[r²SCAN on an unrelaxed geometry taken from a crystal] gaseous Cu(C10H11O2)2 (C10H11O2 has SMILES CC(C)c1cccc([O-])c(=O)c1), from the crystal with space group P21/c, 2 formula units per primitive cell: energy of the S = 3/2 state relative to the S = 1/2 state = 220 kJ/mol
[BEEF-vdW on rev-vdW-DF2 geometries] bare α-Al2O3(0001), ordered monolayer of the carboxylic acid C12H22O2 (R-COOH → RCOO* + H*, R = undec-10-enyl, H* on a surface anion), 2.56 molecules per nm², 1 per cell (remark: not checked against measurements): per-molecule reaction energy ΔE_r (from the uncoated surface and gaseous reactant, ΔE_r < 0 favorable) = -2.82 eV
[PBEsol ΔSCF on r²SCAN+rVV10 geometries] clean Ru(0001), N atom (bonded to 2 H and C, and to Ru of the surface) of intact adsorbed BuNH2, surface coverage 0.99 nm⁻² (remark: not checked against measurements): core-level N 1s binding-energy shift (relative to N bonded to 2 H and C in gaseous BuNH2, after adding the adsorbate-free surface's work function) = 0.08 eV
[r2SCAN meta-GGA] InGaZnO4 (amorphous), Zn atom (bonded to 4 O; to 5 O without the defect; 2.38 Å from the defect) at an O vacancy holding one H (charge -1; as H on metal; the missing O was bonded to 2 In and 1 Zn; nearest metals In at 2.0 Å, In at 2.1 Å, Zn at 2.4 Å, Ga at 2.8 Å and Ga at 2.9 Å) (remark: not checked against measurements; a learned potential made the glass; metals trap two of the electrons, and in HSE06 such forms are almost never as stable as charge +1; without the cell's charged background, about 0.2 eV higher per unit of positive charge; with the core hole its sign may differ): initial-state Zn 1s binding energy relative to the average for zinc in the defect-free film = 0.00 eV, change in the atom's initial-state Zn 1s binding energy on introducing the defect = 0.50 eV
[r²SCAN-D4//ωB97X-D3(BJ)] gas-phase dissociative ionization e⁻ + Cu(NMe2) → Cu⁺ + NMe2 + 2 e⁻ (remark: not checked against measurements): thermodynamic threshold energy at 0 K = 10.17 eV
[r2SCAN meta-GGA] tetragonal PbTiO3 (P4mm), Mg on Pb's site: QTAIM charge of the Mg atom with the defect in the 0 charge state = 1.77 e
[HSE06 hybrid DFT] wurtzite AlN (P63mc), Pd on Al's site, with the pure elements as reservoirs (remark: a hybrid suits this metal reservoir poorly; not checked against measurements): energy of defect formation with the Fermi level at the gap centre = 6.96 eV, preferred defect charge q with the electron chemical potential at mid-gap = -1 e, formation energy at the VBM for charge state +2 = 5.99 eV, formation energy at the VBM for charge state +1 = 6.14 eV, formation energy at the VBM for charge state 0 = 7.28 eV, formation energy at the VBM for charge state -1 = 9.76 eV
[B3LYP-D4/C-PCM] the first transition state in the aqueous cleavage of the Si-H bond of Si(SiH3)2(OH)-H (a cluster model of silicon) by HF2⁻, 3 further explicit waters, etchant at 1 mol/L, associative path; at this point: Si-F forms: Si–H distance to the leaving group = 1.522 Å, magnitude of the imaginary wavenumber = 85 cm^-1, d(Si–F) of the forming bond = 2.167 Å, angle of the bond being formed to the leaving-group bond = 178 deg
[HSE06 on r²SCAN geometries] amorphous In-Ga-Zn-O (In:Ga:Zn = 1:1:2), O atom (bonded to 2 In, 1 Ga and 1 Zn; 3.99 Å from the defect) at an O vacancy (charge 0; the missing O was bonded to 3 In and 1 Zn; nearest metals In at 1.8 Å, Zn at 1.8 Å, In at 2.2 Å, In at 2.9 Å and Zn at 3.7 Å) (remark: such values missed their lab check; a learned potential made the glass): C_Q(¹⁷O) = -3.16 MHz
[r2SCAN meta-GGA] amorphous GaZnO_x (Ga/Zn = 2/1), Ga atom (bonded to 4 O; 3.99 Å from the defect) at interstitial H (charge -1; as H on metal; nearest metals Ga at 1.6 Å, Ga at 1.9 Å, Ga at 2.6 Å, Zn at 2.7 Å and Zn at 3.2 Å) (remark: not checked against measurements; a learned potential made the glass; usually not the lowest form at this charge; without the cell's charged background, about 0.2 eV higher per unit of positive charge; with the core hole its sign may differ): initial-state Ga 1s binding energy relative to the average for gallium in the defect-free film = 0.64 eV, change in the atom's initial-state Ga 1s binding energy on introducing the defect = -0.04 eV
[LAK + Landauer transport] the Si-terminated fluorite NiSi2(111) / 8 F atoms per nm² / Si-terminated fluorite NiSi2(111) junction, listed from the bottom up, close-packed rows parallel, the two leads twinned (remark: the same calculation in r2SCAN missed its lab check on sharp joins of pure metals; an idealized interface; a lower structure may exist): RA product = 14.2 fΩ m², mean electron reflection probability = 88.7 %, specific Landauer conductance (per unit area) = 0.06257 ×10¹⁵ S/m²
[optB88-vdW//rev-vdW-DF2] CH3C(C)NCHC_ads on nickel (111) (remark: the same calculation in rev-vdW-DF2 missed its lab check): ΔE_f (vs. CH4(g), NH3(g), H2(g)) = 5.77 eV
[LAK] BeTi (Pm-3m, cubic), r2SCAN-relaxed structure: Fermi velocity averaged over the Fermi surface = 3.69 ×10⁵ m/s
[PBE0-D3(BJ)] gas-phase reaction MoCl → Mo + Cl: r(Mo-Cl), leaving ligand, reactant geometry = 2.288 Å, sum of Wiberg-Mayer bond orders to the leaving ligand = 0.92, reciprocal of the compliance constant of the bond that breaks = 212 N/m, q_Bader(LG), reactant (LG = leaving group) = -0.62 e, unrelaxed electronic dissociation energy = 369 kJ mol⁻¹
[r²SCAN+rVV10] Si(111), with one F on each top Si atom, etch step (*Si)3SiF + H2O(g) → (*Si)3Si(OH) + HF(g) (H2O replacing F), 1.15 nm² cell: Si-O distance at the transition state (a bond that the reaction forms) = 1.80 Å, F-H distance at the transition state (a bond that the reaction forms) = 1.27 Å, oxygen–hydrogen separation in the transition state for the bond that breaks = 1.11 Å, silicon–fluorine separation in the transition state for the bond that breaks = 2.10 Å, lower bound on the imaginary frequency of the transition state = 618 cm^-1
[PBEsol on HSE06 geometries] zinc monoxide, arsenic on the oxygen site, charge +1, spin 1, about C1 symmetry, nucleus: O with 4 Zn at 1.92 to 1.99 Å, 3.31 Å from the atom with the most spin: isotropic ¹⁷O HFCC = -6.16 MHz, ¹⁷O anisotropic HFCC A_aniso (A∥ = A_iso + 2A_aniso) = -4.36 MHz, ¹⁷O quadrupolar coupling constant C_Q = -1.03 MHz, ∫(ρ↑ − ρ↓) dV over the atom's Voronoi cell = 0.053 electrons